gas-phase dissociative ionization e⁻ + PdCp(OH) → PdCp⁺ + OH + 2 e⁻ by ωB97M-V//ωB97X-D3(BJ) (remark: not checked against measurements; a ground state's spin is unsure) → thermochemical threshold at 0 K 9.49 eV
loss of H⁻ from ScHCl₂ on gas-phase electron attachment to leave neutral ScCl₂ by PBE0-D3(BJ)//ωB97X-D3(BJ) (remark: not checked against measurements) → thermochemical threshold at 0 K 2.36 eV
gas-phase dissociative ionization e⁻ + AsCl2(OEt) → AsCl2⁺ + OEt + 2 e⁻ by B2GP-PLYP-D3(BJ)//ωB97X-D3(BJ) (remark: not checked against measurements; a structure keeps a stray imaginary mode) → thermochemical threshold at 0 K 11.83 eV
gas-phase dissociative electron attachment e⁻ + Zr(NMe2)4 → Zr(NMe2)3 + NMe2⁻ by ωB97M-V//ωB97X-D3(BJ) (remark: not checked against measurements) → thermochemical threshold at 0 K 3.32 eV
gas-phase electron-impact dissociative ionization FeF(CO) + e⁻ → F⁺ + Fe(CO) + 2e⁻ by ωB97M-V//ωB97X-D3(BJ) (remark: not checked against measurements; a ground state's spin is unsure) → thermochemical threshold at 0 K 23.24 eV
the gas-phase dissociative electron attachment e⁻ + GeFCl → GeCl⁻ + F by r2SCAN-D4//ωB97X-D3(BJ) (remark: not checked against measurements) → thermochemical threshold at 0 K 4.05 eV
the gas-phase dissociative electron attachment e⁻ + BOCl2 → BCl2 + O⁻ by PBE0-D3(BJ)//ωB97X-D3(BJ) (remark: not checked against measurements) → thermochemical threshold at 0 K 4.40 eV
gas-phase dissociative ionization e⁻ + Sc(SiMe3)Cl2 → Sc(SiMe3)Cl + Cl⁺ + 2 e⁻ by B2GP-PLYP-D3(BJ)//ωB97X-D3(BJ) (remark: not checked against measurements) → thermochemical threshold at 0 K 18.21 eV
loss of Cl⁻ from SnCl(OH)₂ on gas-phase electron attachment to leave neutral Sn(OH)₂ by B2GP-PLYP-D3(BJ)//ωB97X-D3(BJ) (remark: not checked against measurements) → thermochemical threshold at 0 K -1.79 eV
electron-impact fragmentation of Hf(GeH₃)Cl₃ gas into the positive ion HfCl₃⁺ and the negative ion GeH₃⁻ by r2SCAN-D4//ωB97X-D3(BJ) (remark: not checked against measurements) → thermochemical threshold at 0 K 8.75 eV
the gas-phase dissociative ionization e⁻ + SbH2F → SbHF + H⁺ + 2 e⁻ by CCSD(T)//ωB97X-D3(BJ) (remark: not checked against measurements) → thermochemical threshold at 0 K 16.35 eV
gas-phase dissociative ionization e⁻ + Ru(allyl)2(cod) → Ru(allyl)2 + cod⁺ + 2 e⁻, cod: 1,5-cyclooctadiene by PBE0-D3(BJ)//ωB97X-D3(BJ) (remark: not checked against measurements; a ground state's spin is unsure) → thermochemical threshold at 0 K 10.69 eV
the gas-phase ion-pair formation e⁻ + SiF3(O2CH) → SiF2(O2CH)⁺ + F⁻ + e⁻ by B2GP-PLYP-D3(BJ)//ωB97X-D3(BJ) (remark: not checked against measurements) → thermochemical threshold at 0 K 10.67 eV
P⁺ production in the gas phase through e⁻ + PI → P⁺ + I + 2e⁻ by ωB97M-V//ωB97X-D3(BJ) (remark: not checked against measurements) → thermochemical threshold at 0 K 12.38 eV
gas-phase DEA reaction e⁻ + C₂F₆ → CF₃⁻ + CF₃, parent molecule: hexafluoroethane by B2GP-PLYP-D3(BJ)//ωB97X-D3(BJ) (remark: not checked against measurements) → thermochemical threshold at 0 K 2.34 eV
gas-phase dissociative ionization e⁻ + Nb(NtBu)(NEt2) → Nb(NtBu) + NEt2⁺ (rearranged) + 2 e⁻ by PBE0-D3(BJ)//ωB97X-D3(BJ) (remark: not checked against measurements; a ground state's spin is unsure) → thermochemical threshold at 0 K 8.32 eV
gas-phase ion-pair formation e⁻ + SiMe2(NCO) → SiMe2⁺ + NCO⁻ + e⁻ by PBE0-D3(BJ)//ωB97X-D3(BJ) (remark: not checked against measurements) → thermochemical threshold at 0 K 8.40 eV
the gas-phase dissociative ionization e⁻ + GeMe2(OMe) → GeMe(OMe) + CH3⁺ + 2 e⁻ by CCSD(T)//ωB97X-D3(BJ) (remark: not checked against measurements) → thermochemical threshold at 0 K 11.33 eV
electron-impact polar dissociation of Mg(NH₂) gas to NH₂⁻ + Mg⁺ by r2SCAN-D4//ωB97X-D3(BJ) (remark: not checked against measurements) → thermochemical threshold at 0 K 8.89 eV
gas-phase dissociative electron attachment e⁻ + GaCl2(OPh) → GaCl2⁻ + OPh by B2GP-PLYP-D3(BJ)//ωB97X-D3(BJ) (remark: not checked against measurements; spin-contaminated) → thermochemical threshold at 0 K 0.14 eV
gas-phase electron-impact dissociative ionization NbH₃ + e⁻ → H⁺ + NbH₂ + 2e⁻ by ωB97M-V//ωB97X-D3(BJ) (remark: not checked against measurements; a structure keeps a stray imaginary mode) → thermochemical threshold at 0 K 16.23 eV
gas-phase dissociative ionization e⁻ + GeMe3(CF3) → GeMe3⁺ + CF3 + 2 e⁻ by B2GP-PLYP-D3(BJ)//ωB97X-D3(BJ) (remark: not checked against measurements) → thermochemical threshold at 0 K 9.77 eV
gas-phase dissociative ionization e⁻ + InMe2(OMe) → InMe(OMe) + CH3⁺ + 2 e⁻ by PBE0-D3(BJ)//ωB97X-D3(BJ) (remark: not checked against measurements) → thermochemical threshold at 0 K 12.51 eV
gas-phase dissociative ionization e⁻ + IrCp(cod) → Ir(cod)⁺ + Cp + 2 e⁻, cod: 1,5-cyclooctadiene by PBE0-D3(BJ)//ωB97X-D3(BJ) (remark: not checked against measurements) → thermochemical threshold at 0 K 10.72 eV
the gas-phase dissociative ionization e⁻ + InEt3 → InEt2⁺ + C2H5 + 2 e⁻ by B2GP-PLYP-D3(BJ)//ωB97X-D3(BJ) (remark: not checked against measurements) → thermochemical threshold at 0 K 8.01 eV
gas-phase dissociative electron attachment e⁻ + AsH2(OiPr) → AsH(OiPr)⁻ + H by ωB97M-V//ωB97X-D3(BJ) (remark: not checked against measurements) → thermochemical threshold at 0 K 1.87 eV
gas-phase dissociative ionization e⁻ + BMe2(NEt2) → BMe2⁺ + NEt2 + 2 e⁻ by ωB97M-V//ωB97X-D3(BJ) (remark: not checked against measurements) → thermochemical threshold at 0 K 11.17 eV
gas-phase dissociative electron attachment e⁻ + LaEtCl2 → LaCl2 + C2H5⁻ by r2SCAN-D4//ωB97X-D3(BJ) (remark: not checked against measurements) → thermochemical threshold at 0 K 2.94 eV
gas-phase dissociative electron attachment e⁻ + Hdmae → (CH3)2NCH2CH2 + OH⁻, parent molecule: 2-dimethylaminoethanol by r2SCAN-D4//ωB97X-D3(BJ) (remark: not checked against measurements) → thermochemical threshold at 0 K 2.17 eV
the gas-phase ion-pair formation e⁻ + Hdmae → dmae⁺ (rearranged) + H⁻ + e⁻, parent molecule: 2-dimethylaminoethanol, dmae: 2-dimethylaminoethoxyl radical by B2GP-PLYP-D3(BJ)//ωB97X-D3(BJ) (remark: not checked against measurements) → thermochemical threshold at 0 K 8.64 eV
the gas-phase dissociative electron attachment e⁻ + AlH3(OH2) → AlH2(OH2)⁻ (as loosely held pieces) + H by B2GP-PLYP-D3(BJ)//ωB97X-D3(BJ) (remark: not checked against measurements) → thermochemical threshold at 0 K 2.84 eV
gas-phase dissociative electron attachment e⁻ + CuCl(NCMe) → CuCl⁻ + MeCN, NCMe: acetonitrile by r2SCAN-D4//ωB97X-D3(BJ) (remark: not checked against measurements) → thermochemical threshold at 0 K 0.53 eV